Calculated properties

| formula | space group | case | theory | remark | result |
|---|---|---|---|---|---|
| AbA-BcB-AbA-BcB-CaC-BcB-stacked 6L WSe2 | - | site letters run upward through the stack, cations lowercase and anions uppercase | LDA | not checked against measurements; the LDA lacks long-range dispersion | interlayer adhesion energy per interface 12.44 meV/Å^2 |
| homogeneous gas reaction in which Ru(CO)3 oxidatively adds HBr to afford RuHBr(CO)3 | - | - | ωB97X-D3(BJ) | - | interatomic distance of the former Br–H bond in the product 3.23 Å; Mayer's bond order for the ruptured bromine-hydrogen bond in the reaction product 0.00; length of the newly formed Ru–Br bond in the product 2.46 Å; Mayer bond order of the new Ru-Br bond in the product 0.81; length of the newly formed Ru–H bond in the product 1.54 Å; Mayer bond order of the new Ru-H bond in the product 0.92 |
| amorphous InGaZnO4 surface carrying 6.9 × 10¹⁴ OH/cm² | - | band of the antisymmetric Sn-C stretch of CH3 bonded to Sn (one mode per cell) at the reacting site after the step O-SnMe3* + H2O → O-SnMe2(OH)* + CH4 (earlier: SnMe4 binds at O-H and loses Me as CH4), A_cell = 1.2 nm² | rev-vdW-DF2 | not checked against measurements; one small patch, and a learned potential made the glass; the product may have lower forms | infrared band strength per cell for out-of-plane polarisation 0.9 km/mol |
| bare AlN(10-10) | - | C atom (in C3H8N; bonded to 3 H and N) of reacted Hf(NEtMe)4 (split into C9H24HfN3 (on Al and N) and C3H8N (on Al)), coverage 0.59 per nm² | r2SCAN on r2SCAN+rVV10 geometries | other products may be lower | ground-state q_Bader(C) 0.33 e; Bader charge of C with the core hole (hole charge included) -0.78 e; gain in QTAIM electron population of the adsorbate due to the core hole (exaggerates the charge transfer) 0.16 |
| SiH3CH3 adsorbed on Si-terminated Mo3Si(110) precovered with 3.0 CO per nm² | - | 1.35 nm² cell | rev-vdW-DF2 | - | closest Si(ads)–Mo(surf) contact 2.67 Å; nearest-neighbor distance from adsorbate Si to surface Si 2.80 Å; closest H(ads)–Mo(surf) contact 1.81 Å; carbon–hydrogen bond length in the adsorbate 1.10 Å; carbon–silicon bond length in the adsorbate 1.89 Å; d_max(Si-H) within the adsorbate 1.71 Å |
| bond-breaking step that turns adsorbed AlI3 into adsorbed AlI2 plus iodine adatom on Al/Rh-terminated RhAl(110) | - | - | harmonic transition-state theory on optB88-vdW//rev-vdW-DF2 | the same calculation in rev-vdW-DF2 missed its lab check on barriers; a pose with a barely broken bond is lower; it probably has a faster way to split; no saddle, as the path falls straight to the products | log10 of the site-normalized backward rate constant in s⁻¹ at unit coverages, 300 °C 10.2 |
| amorphous Al2O3 on amorphous InGa3Zn2O8 | - | Ga vacancy with added H (charge -2; 1.6 Å into the amorphous InGa3Zn2O8 from the interface; nearest its centre are O at 1.0 Å, Zn at 1.3 Å and H at 1.3 Å) in a stack | PBEsol on HSE06 geometries | atoms' shifts narrowly missed their lab check; one small model of the interface; includes a wider rearrangement of the stack; atoms move off their sites | defect-induced initial-state O 1s core-level shift for one atom 1.0 Å from the defect center 0.03 eV; defect-induced initial-state Zn 2p core-level shift for one atom 1.3 Å from the defect center -1.36 eV; defect-induced initial-state O 1s core-level shift for one atom 2.3 Å from the defect center -1.06 eV; defect-induced initial-state O 1s core-level shift for one atom 2.5 Å from the defect center -1.50 eV; defect-induced initial-state O 1s core-level shift for one atom 2.7 Å from the defect center -0.86 eV; defect-induced initial-state Ga 2p core-level shift for one atom 2.8 Å from the defect center -0.18 eV |
| hexagonal molybdenum(IV) telluride | - | interstitial Ru atom | r2SCAN+rVV10 | this charge state isn't settled | closest ruthenium–molybdenum distance, charge state 0 2.61 Å |
| hydroxylated monoclinic ZrO2(001) surface bearing 7.5 bridging OH per nm² | - | reaction O-H* + TaCl5 → O-TaCl4* + HCl (first ligand exchange), lateral cell size 1.07 nm² | RPBE//r2SCAN+rVV10 | r2SCAN+rVV10 missed its lab check on barriers; a higher saddle may lie on the way; a lower path may exist; the saddle may be that of another motion | activation energy from an intermediate 1.09 eV; transition state energy ETS referenced to the non-interacting reactants 0.53 eV; reverse activation barrier from an intermediate 1.01 eV |
| orthorhombic diantimony triselenide | - | interstitial As atom | HSE06 | a lower state may be missing; a charge may not be stable; a further charge may be stable; this method missed its lab check | lowest stable charge state q -3 e |
| Ir(111), with a quarter layer of O in fcc hollows (2×2) | - | O atom (bonded to C; O-C 1.14 Å; one of 4 alike) of intact adsorbed dicobalt hexacarbonyl tert-butylacetylene, coverage 0.98 per nm² | r2SCAN ΔSCF on r2SCAN+rVV10 geometries | not checked against measurements; at best metastable, as a reacted form is lower | initial-state part of the O 1s shift (relative to O bonded to C in gaseous CCTBA, after adding the adsorbate-free surface's work function) 0.97 eV |
| zinc-blende SiGe | F-43m | C on Si's site next to interstitial H, an ordered alloy, net spin 0 μB at charge +1 and 1 μB at charge 0 | DD-r2SCAN | the same atoms are lower as another defect | total mass-weighted distortion ΔQ (+1/0) 1.59 amu^½ Å; ΔR_max between charge states +1 and 0 0.13 Å |
| SiOₓ glass (x = 1.5, simulated as Si44O66) | - | reaction Si-O + H2 → Si-H + H-O of one molecule with one Si-O bond, at one 1.65 Å bond picked for a low product, with the attacked Si bonded to 2 O and 2 Si, and the leaving O to 2 Si at an angle of 153° to the bond, with the molecule beside it, before it reacts | r2SCAN+rVV10 | the glass is a bond-switching model | Si–O distance for the scissile bond (attacked to departing atom) 1.65 Å; r(Si_attacked–H_mol) for the molecule's attacking atom 2.86 Å; r(attacking H···transferred H) 0.75 Å; distance between the leaving O and the transferred H 2.90 Å |
| CdTe (F-43m) at a substitutional In doping level of 2.3×10²⁰ cm⁻³ (Cd-site dopant fraction x = 1.56%) | - | ordered doping with neutral centers, lattice parameters constrained to undoped r2SCAN+rVV10 values, excluding spin-orbit coupling | LAK on r2SCAN geometries | not checked against measurements | calculated host bandgap before doping 1.410 eV |
| tetragonal (P42/nmc) Hf0.5Zr0.5O2 co-doped with 3.12 at.% Ge and 3.12 at.% Ce (cation basis) | - | fully relaxed, single Hf15Zr15GeCeO64 SQS | LDA | the same calculation in r2SCAN+rVV10 missed its lab check | total energy difference with respect to the polar Pca2_1 polymorph 0.4 meV per formula unit |
| Ge-substituted BP (F-43m, B-site dopant fraction 6.25%, dopant concentration 2.7×10²¹ cm⁻³) | - | non-SOC calculation, ordered array of neutral impurities, host at its undoped r2SCAN lattice constants | LAK on r2SCAN geometries | the same calculation in HSE06 missed its lab check; the Fermi level is uncertain | εF − εv 2.046 eV |
| an α-In2Se3-type monolayer of In2Se2Te (Se-In-Se-In-Te from the bottom) | - | the polar form is the one with its fourfold metal below, in the reversed form with its fourfold metal above, on the polar form's lattice | HSE06 on r2SCAN+rVV10 geometries | not checked against measurements | energy relative to the polar form 1.10 meV per 5-atom cell; electrostatic potential jump across the slab, top minus bottom vacuum 1.544 V |
| amorphous Hf2Si2O5N2 network | - | reaction Si-O + NH3 → Si-NH2 + H-O of one molecule with one Si-O bond, at one representative 1.6 Å bond, attacked Si coordinated to 2 O and 2 N, leaving O coordinated to 1 Si and 2 Hf at 94° and 154° to that bond | PBE0-D3(BJ) on r2SCAN+rVV10 geometries | a learned potential made the glass | calculated band gap Eg at Γ of the pristine host (no molecule present) 4.96 eV; calculated HOMO–LUMO gap of the reactant-complex cell at Γ 5.19 eV; calculated band gap Eg of the simulation cell (Γ point, product) 5.05 eV |
| cubic strontium titanium trioxide | - | substitutional Ce impurity at the Ti site, each chemical potential set to the energy per atom of the pure element | HSE06 | a hybrid suits this metal reservoir poorly; not checked against measurements | formation energy (EF = Eg/2) 1.11 eV; energetically most favorable charge state, Fermi level halfway between VBM and CBM 0.00 e; energy of formation for net charge +2 with the electron chemical potential at the VBM -0.12 eV; energy of formation for net charge 0 with the electron chemical potential at the VBM 1.11 eV |
| TaN(001)/amorphous Al2O3/TaN(001) | - | Al atom (bonded to 6 O at 1.83 to 2.06 Å; 5.4 Å into the amorphous Al2O3 from the electrode's outer plane) in a stack | r2SCAN | one small model of the interface; the stack has a lower, rebuilt form | q_Bader(Al) in the ground state 2.60 e; number of electrons gained by the core-ionized atom in bands within ~1 eV of EF 0.06 |
| pristine α-Al2O3(0001) | - | band of the antisymmetric N-C stretch of CH3 bonded to N (the lower in wavenumber of 2 such; one mode per cell) at the reacting site after the step SiMe2(NMe2)2 → SiMe2(NMe2)* + NMe2*, A_cell = 1.4 nm² | rev-vdW-DF2 | not checked against measurements; other bonds also changed, which the equation doesn't show; the product may have lower forms | infrared band strength per cell for out-of-plane polarisation 0.0 km/mol |
| Ti-O bond breaking by aqueous HF/H3O⁺ etchant in the TiF3-OSi(OH)3 cluster model of Ti silicate | - | 3 additional explicit water molecules, 1 M preassociated etchant, incoming ligand binds to the metal first | ωB97M-V/SMD//B3LYP-D4 | this method missed its lab check; the metal has fewer neighbors than in many solids, so may react far more easily than its film; the metal may hold too few waters; ωB97M-V's barriers on metals are below measured ones; forms with a further bridge, which can be much lower, were left out | Gibbs free energy barrier at 25 °C (largest rise from the reactants or any preceding minimum) 35.9 kJ mol⁻¹; log10 k (Eyring, per bond, k in s⁻¹, 25 °C, 1 M preassociated etchant) 6.5 |
| diffusion of the pair of substitutional Ta and a vacancy on Al sites along the coincidence interface of Al3Sc(111) with O-terminated α-quartz SiO2(0001) | - | periodic interface cell with 3:4 surface cells, 30° between the lattices, SiO2 strain 1.7% × 1.7% | PBEsol | the same calculation in r2SCAN missed its lab check; an idealized interface; a lower structure may exist | defect segregation energy with respect to bulk Al3Sc (negative = bound) -2.09 eV |
| reaction Al(hfac)* → Al* + hfac* on Rh(100) | - | hfac: hexafluoroacetylacetonate | optB88-vdW//rev-vdW-DF2 | this method puts whole depositions too far uphill | reaction energy with each species adsorbed separately 0.40 eV |
| the reaction Co(CH3NC(CH3)NCH2)* → Co* + CH3NC(CH3)NCH2* on Co/Si-terminated CoSi2(110) | - | - | rev-vdW-DF2 | this method missed its lab check; an earlier saddle may be higher | forward activation barrier from the adsorbed reactant 0.28 eV |
| vapor-phase conversion of ReF6 and AlI3 into ReF5I and AlFI2 by exchange of ligands | - | - | transition-state theory with Eckart tunneling on ωB97M-V//ωB97X-D3(BJ) | not checked against measurements; overstated, as the saddle lies below the reactants; strong spin-orbit coupling is left out | log₁₀ reaction probability per collision (100 °C, high-pressure limit) -6.4; log₁₀ reaction probability per collision (200 °C, high-pressure limit) -6.3; log₁₀ reaction probability per collision (300 °C, high-pressure limit) -6.2; log₁₀ reaction probability per collision (400 °C, high-pressure limit) -6.2 |
| monoclinic HfO2, space group P21/c, doped with beryllium (3.12% of cation sites) and containing 1.56% compensating oxygen vacancies | - | epitaxial constraint: polar phase (111), biaxial strain -2%, orientation of lowest energy for this phase, 1 SQS, Hf31BeO63 | r2SCAN+rVV10 | the monoclinic phase is strongly distorted | calculated density 10.003 g/cm^3; effective polar phonon wavenumber 311 cm⁻¹ |
| (CH3)3CNH2/Pt(111) adsorption system | - | - | rev-vdW-DF2 | this method missed its lab check on binding energies | G_ads (harmonic), 10 Pa, 200 °C -0.23 eV; G_ads (harmonic), 10 Pa, 300 °C 0.03 eV; G_ads (harmonic), 10 Pa, 400 °C 0.29 eV |
| the aqueous cleavage of the Ge-Ge bond of GeH(GeH3)2-GeH3 (a cluster model of germanium) by water (helped by NH3) | - | 3 further explicit waters, etchant at 1 mol/L, direct path with no adduct | ωB97M-V/C-PCM//B3LYP-D4 | this method missed its lab check; the change with temperature is unreliable; ωB97M-V's barriers for Ge and SiGe are far above those from measured etch rates | log10 of the pseudo-first-order Eyring rate constant per bond in s⁻¹ at 80 °C and 1 mol/L etchant -10.8 |
| hydroxylated m-HfO2(-111) (2.3 terminal OH, 2.3 bridging OH and 2.3 H2O per nm²) | - | reaction O-H* + SiH2(NEt2)2 → O-SiH2(NEt2)* + HNEt2 (first ligand exchange), lateral cell area of 1.31 nm² | ωB97M-V//r2SCAN+rVV10 | r2SCAN+rVV10 missed its lab check on barriers; a lower path may exist; other bonds change too | Ea (relative to the adsorbed state) 1.24 eV; relative energy of the transition state (zero = separated reactants) 0.10 eV; reverse activation energy from an intermediate 1.54 eV; overall activation energy, largest rise from any state to a later one, with desorption included 1.24 eV |
| ruthenia (RuO2) | P4_2/mnm | rutile-type structure, shear on (010) along [001], other stresses relaxed | r2SCAN | run without spin, though a magnetic state lies lower at the highest stress | ΔV/V0 at shear strain γ = 1.4% 0.0 %; ΔV/V0 at shear strain γ = 3.5% 0.0 %; ΔV/V0 at shear strain γ = 7% 0.0 %; ΔV/V0 at shear strain γ = 10.5% 0.0 %; ΔV/V0 at shear strain γ = 14% 0.0 %; ΔV/V0 at shear strain γ = 17.5% 0.1 % |
| decomposition of surface-bound Ni(CO) to Ni* and CO* on Al-terminated Ni2Al3 (10-11) | - | - | r2SCAN+rVV10//rev-vdW-DF2 | the same calculation in rev-vdW-DF2 missed its lab check | forward activation barrier from the adsorbed reactant 1.10 eV |